Simulation summary

non-crystalline In–Ga–Zn oxide with [In]:[Ga]:[Zn] = 2:1:3, Ga atom (bonded to 4 O; 3.08 Å from the defect) at an O vacancy holding one H (charge -1; as H on metal; the missing O was bonded to 2 In and 1 Ga; nearest metals Ga at 2.0 Å, In at 2.4 Å, In at 2.4 Å, Zn at 3.1 Å and Ga at 3.1 Å); r²SCAN (remark: not checked against measurements; a learned potential made the glass; it may ionize in a larger cell; metals trap two of the electrons, and in HSE06 such forms are almost never as stable as charge +1; includes a lasting rearrangement of the glass; without the cell's charged background, about 0.2 eV higher per unit of positive charge; with the core hole its sign may differ); initial-state Ga 1s binding energy relative to the average for gallium in the defect-free film: -0.07 eV; initial-state Ga 1s core-level binding energy shift relative to the same atom in the defect-free structure: 0.07 eV
isolated V adatom on Mo(100); r²SCAN+rVV10 (remark: this method missed its lab check on barriers; the slab's magnetism may be an artefact); lowest hopping diffusion barrier: 0.860 eV
4H-SiC in P63mc, As on Si's site next to B on C's site, in its lowest form at each charge; DD-r²SCAN (remark: not checked against measurements); ΔV$_{rel}$ (q = +1, E$_{F}$ = E$_{V}$): 6.5 Å³; relaxation volume for q = +1, E$_{F}$ at the CBM: 6.9 Å³; strain derivative of the defect formation energy, dE_f/dε, for biaxial tension in the (001) plane, q = +1, E$_{F}$ at the VBM: -171 meV/%; strain derivative of the defect formation energy for uniaxial stress along [100] (tensile strain positive), charge state +1, E$_{F}$ at the VBM, minimum over defect orientations: -97 meV/%; maximum strain derivative of the defect formation energy over orientations, uniaxial tension along [100], charge state +1, Fermi level at the VBM: -11 meV/%
rutile tin(IV) oxide, ruthenium-on-tin substitution, net spin moment: 3 μB for charge +1, 2 μB for charge 0; DD-r²SCAN (remark: such barriers missed their lab check, and real ones can be far lower); classical barrier to electron trapping by the defect in charge state +1, from configuration-coordinate curves: 0.63 eV; electron capture barrier from Marcus theory (initial charge state +1): 0.65 eV; classical barrier for hole capture at charge state 0 (configuration-coordinate diagram): 0.52 eV; Marcus activation energy for hole capture by the defect in charge state 0: 0.47 eV